DFT results

clean rutile TiO2(110), surface Ti atom (bonded to 5 O, and to C of the adsorbate; 0.9 Å below the adsorbate-free surface's top heavy atom) beside the adsorbed product of the step ZnEt2 → ZnEt* + Et*, θ = 0.87 nm⁻² | PBEsol ΔSCF on r2SCAN+rVV10 geometries (remark: its lab check passed, but had no case like this; the product may have lower forms; less sure, as electrons probably drifted into a level that the hole pulls down; less sure for a transition metal in a compound) | core-level Ti 2p3/2 binding-energy shift (relative to the substrate's own line) -0.41 eV